First-principles data

We ran r²SCAN with spin–orbit coupling + a Boltzmann size-effect model on CaF2-type platinum dialuminide (orientation-averaged, single crystal, diffuse surface scattering (p = 0)) (remark: not checked against measurements; its bulk resistivity comes from a calculation that missed its lab check) and found that its square-wire resistivity at 295 K (5 nm wide) is 24.5 μΩ cm, its square-wire resistivity at 295 K (10 nm wide) is 16.0 μΩ cm, its square-wire resistivity at 295 K (20 nm wide) is 11.7 μΩ cm and its square-wire resistivity at 295 K (50 nm wide) is 9.13 μΩ cm. We ran r²SCAN + a Boltzmann size-effect model on D022 NbPd3 (space group #139) ((101)-oriented single crystal, current in the (101) plane at 90° to [010], completely diffuse boundary scattering at the surfaces) (remark: not checked against measurements; its bulk resistivity comes from a calculation that missed its lab check) and found that its square-wire resistivity at 295 K (5 nm wide) is 61.6 μΩ cm, its square-wire resistivity at 295 K (10 nm wide) is 39.7 μΩ cm and its square-wire resistivity at 295 K (20 nm wide) is 28.4 μΩ cm. When C6Li (space group #191) (J ∥ [0001] on (10-10), single crystal, Fuchs-Sondheimer-type diffuse surfaces with p = 0) is calculated with r²SCAN + a Boltzmann size-effect model (remark: not checked against measurements; its bulk resistivity comes from a calculation that missed its lab check), the square-wire resistivity at 295 K (5 nm wide) is 138 μΩ cm, the square-wire resistivity at 295 K (10 nm wide) is 79.2 μΩ cm and the square-wire resistivity at 295 K (20 nm wide) is 48.2 μΩ cm. We ran r²SCAN with spin–orbit coupling + a Boltzmann size-effect model on CPbTi2 MAX phase (orientation-averaged, single crystal, diffuse surface scattering (p = 0)) (remark: not checked against measurements; its bulk resistivity comes from a calculation that missed its lab check) and found that its square-wire resistivity at 295 K (5 nm wide) is 101 μΩ cm, its square-wire resistivity at 295 K (10 nm wide) is 72.2 μΩ cm, its square-wire resistivity at 295 K (20 nm wide) is 57.8 μΩ cm and its square-wire resistivity at 295 K (50 nm wide) is 49.7 μΩ cm. We ran r²SCAN + a Boltzmann size-effect model on CdCu2 Laves phase (space group #194) ((10-11)-oriented single crystal, current in the (10-11) plane at 90° to [-12-10], completely diffuse boundary scattering at the surfaces) (remark: not checked against measurements; its bulk resistivity comes from a calculation that missed its lab check) and found that its square-wire resistivity at 295 K (5 nm wide) is 29.3 μΩ cm, its square-wire resistivity at 295 K (10 nm wide) is 18.5 μΩ cm and its square-wire resistivity at 295 K (20 nm wide) is 13.0 μΩ cm. When Cu3Au-type Cu3Pd (orientation-averaged, single crystal, diffuse surface scattering (p = 0)) is calculated with r²SCAN with spin–orbit coupling + a Boltzmann size-effect model (remark: not checked against measurements; its bulk resistivity comes from a calculation that missed its lab check), the square-wire resistivity at 295 K (5 nm wide) is 19.5 μΩ cm, the square-wire resistivity at 295 K (10 nm wide) is 11.3 μΩ cm, the square-wire resistivity at 295 K (20 nm wide) is 7.03 μΩ cm and the square-wire resistivity at 295 K (50 nm wide) is 4.43 μΩ cm. When Co2HfSi2 (space group #139) (J ∥ [1-10] on (111), single crystal, Fuchs-Sondheimer-type diffuse surfaces with p = 0) is calculated with r²SCAN + a Boltzmann size-effect model (remark: not checked against measurements; its bulk resistivity comes from a calculation that missed its lab check), the square-wire resistivity at 295 K (5 nm wide) is 53.1 μΩ cm, the square-wire resistivity at 295 K (10 nm wide) is 35.8 μΩ cm and the square-wire resistivity at 295 K (20 nm wide) is 26.6 μΩ cm. When Ti2AlC MAX phase (space group P63/mmc) ((10-11) top surface, current along [-12-10], single crystal with fully diffuse surfaces) is calculated with r²SCAN + a Boltzmann size-effect model (remark: not checked against measurements; its bulk resistivity comes from a calculation that missed its lab check), the square-wire resistivity at 295 K (5 nm wide) is 28.3 μΩ cm, the square-wire resistivity at 295 K (10 nm wide) is 18.1 μΩ cm and the square-wire resistivity at 295 K (20 nm wide) is 12.9 μΩ cm. When MoPt2 (space group #71) ((001)-oriented single crystal, current in the (001) plane at 90° to [100], completely diffuse boundary scattering at the surfaces) is calculated with PBEsol + a Boltzmann size-effect model (remark: not checked against measurements; its bulk resistivity comes from a calculation that missed its lab check; the lattice has imaginary phonons at 295 K in one or more functionals), the square-wire resistivity at 295 K (5 nm wide) is 42.1 μΩ cm, the square-wire resistivity at 295 K (10 nm wide) is 29.5 μΩ cm and the square-wire resistivity at 295 K (20 nm wide) is 23.2 μΩ cm. When AlNbRu2 (space group #225) (J ∥ [1-10] on (110), single crystal, Fuchs-Sondheimer-type diffuse surfaces with p = 0) is calculated with r²SCAN + a Boltzmann size-effect model (remark: not checked against measurements; its bulk resistivity comes from a calculation that missed its lab check; it has a gap in HSE06, so may be no metal), the square-wire resistivity at 295 K (5 nm wide) is 524 μΩ cm, the square-wire resistivity at 295 K (10 nm wide) is 289 μΩ cm and the square-wire resistivity at 295 K (20 nm wide) is 170 μΩ cm. We ran r²SCAN + a Boltzmann size-effect model on Al3Ir (space group P63/mmc) ((10-10) top surface, current in that plane and perpendicular to [-12-10], single crystal with fully diffuse surfaces) (remark: not checked against measurements; its bulk resistivity comes from a calculation that missed its lab check; the lattice has imaginary phonons at 295 K in one or more functionals) and found that its square-wire resistivity at 295 K (5 nm wide) is 95.6 μΩ cm, its square-wire resistivity at 295 K (10 nm wide) is 69.9 μΩ cm and its square-wire resistivity at 295 K (20 nm wide) is 53.0 μΩ cm. When tetragonal yttrium dicarbide ((001)-oriented single crystal, current in the (001) plane at 90° to [100], completely diffuse boundary scattering at the surfaces) is calculated with r²SCAN + a Boltzmann size-effect model (remark: not checked against measurements; its bulk resistivity comes from a calculation that missed its lab check), the square-wire resistivity at 295 K (5 nm wide) is 48.9 μΩ cm, the square-wire resistivity at 295 K (10 nm wide) is 32.5 μΩ cm and the square-wire resistivity at 295 K (20 nm wide) is 24.5 μΩ cm. When epsilon1-Cu3Ge (space group Pmmn) ((110) top surface, current in that plane and perpendicular to [001], single crystal with fully diffuse surfaces, with the a axis shorter than b) is calculated with r²SCAN + a Boltzmann size-effect model (remark: not checked against measurements; its bulk resistivity comes from a calculation that missed its lab check), the square-wire resistivity at 295 K (5 nm wide) is 23.9 μΩ cm, the square-wire resistivity at 295 K (10 nm wide) is 15.5 μΩ cm and the square-wire resistivity at 295 K (20 nm wide) is 11.1 μΩ cm. When half-Heusler NiSbZn (J ∥ [10-1] on (111), single crystal, Fuchs-Sondheimer-type diffuse surfaces with p = 0) is calculated with r²SCAN + a Boltzmann size-effect model (remark: not checked against measurements; its bulk resistivity comes from a calculation that missed its lab check), the square-wire resistivity at 295 K (5 nm wide) is 29.6 μΩ cm, the square-wire resistivity at 295 K (10 nm wide) is 18.4 μΩ cm and the square-wire resistivity at 295 K (20 nm wide) is 12.8 μΩ cm. We ran r²SCAN with spin–orbit coupling + a Boltzmann size-effect model on Ag2AlLi (space group #225) (orientation-averaged, single crystal, diffuse surface scattering (p = 0)) (remark: not checked against measurements; its bulk resistivity comes from a calculation that missed its lab check) and found that its square-wire resistivity at 295 K (5 nm wide) is 21.8 μΩ cm, its square-wire resistivity at 295 K (10 nm wide) is 13.3 μΩ cm, its square-wire resistivity at 295 K (20 nm wide) is 8.98 μΩ cm and its square-wire resistivity at 295 K (50 nm wide) is 6.37 μΩ cm. We ran r²SCAN + a Boltzmann size-effect model on MgAl2 (space group I41/amd) ((101) top surface, current along [010], single crystal with fully diffuse surfaces) (remark: not checked against measurements; its bulk resistivity comes from a calculation that missed its lab check) and found that its square-wire resistivity at 295 K (5 nm wide) is 18.8 μΩ cm, its square-wire resistivity at 295 K (10 nm wide) is 12.1 μΩ cm and its square-wire resistivity at 295 K (20 nm wide) is 8.64 μΩ cm.